| formula | system | functional | remark | C_Q(¹⁷O) [MHz] |
|---|---|---|---|---|
| low-density non-crystalline InGaZnO4 (mass density 4.75 g/cm³) | O atom (bonded to 1 In and 2 Zn; 3.63 Å from the defect) at an O vacancy holding two H (charge +2; as one H on metal and a hydroxyl; the missing O was bonded to 1 In, 1 Ga and 1 Zn; nearest metals Ga at 1.8 Å, In at 2.1 Å, Zn at 2.6 Å, Ga at 3.1 Å and Zn at 3.8 Å) | LAK on r²SCAN geometries | such values missed their lab check; a learned potential made the glass | 4.30 |